Calculated properties

[r2SCAN] Ba3Mg4Si4 [Immm]: real part of the dielectric function at 633 nm = 19, ε2 at 633 nm = 22
[r2SCAN] V-Ru-Rh compound VRu₂Rh [P4/mmm]: real part of the dielectric function at 633 nm = -6.6, ε2 at 633 nm = 53
[r2SCAN] Y-Mg-Au-Sn compound Y₃Mg₂Au₃Sn [Amm2]: real part of the dielectric function at 633 nm = -3.9, ε2 at 633 nm = 19
[r2SCAN+rVV10] lanthanum sulfide (La₅S₇) [C2/m]: real part of the dielectric function at 633 nm = 5.6, ε2 at 633 nm = 0.47
[r2SCAN] Ba3YbRu2O9 [P63/mmc]: real part of the dielectric function at 633 nm = 4.9, ε2 at 633 nm = 1.9
[r2SCAN+rVV10] Ca-Au-Sn-Bi compound Ca₃AuSn₃Bi₂ [P-62m]: real part of the dielectric function at 633 nm = 2.3, ε2 at 633 nm = 15
[r2SCAN] Sr-Ag-In compound Sr₂AgIn [Fm-3m]: real part of the dielectric function at 633 nm = 1.8, ε2 at 633 nm = 8.8
[r2SCAN] HfTiPd4 [C2/m]: real part of the dielectric function at 633 nm = 8.6, ε2 at 633 nm = 16
[r2SCAN] dysprosium cobalt silicide (DyCo₂Si₂) [I4/mmm]: real part of the dielectric function at 633 nm = -2.7, ε2 at 633 nm = 14
[r2SCAN] strontium nickel arsenide (SrNiAs) [I4₁md]: real part of the dielectric function at 633 nm = -3.8, ε2 at 633 nm = 9.0
[r2SCAN] Zr3RuCu2 [P-3m1]: real part of the dielectric function at 633 nm = -5.0, ε2 at 633 nm = 18
[r2SCAN] Mg-Ag compound MgAg₅ [C2/m]: real part of the dielectric function at 633 nm = -18, ε2 at 633 nm = 2.2
[r2SCAN] Ba-Ag-Zn-Ga compound BaAgZnGa₂ [I-4m2]: real part of the dielectric function at 633 nm = -2.7, ε2 at 633 nm = 17
[r2SCAN] Ag2Au3Zn7 [P2/m]: real part of the dielectric function at 633 nm = -16, ε2 at 633 nm = 26
[r2SCAN] Mg-Pd-Sn compound Mg₃Pd₂Sn₂ [C2/m]: real part of the dielectric function at 633 nm = -3.7, ε2 at 633 nm = 24
[r2SCAN] scandium iridium phosphide (Sc₃Ir₇P₄) [C2/m]: real part of the dielectric function at 633 nm = 11, ε2 at 633 nm = 21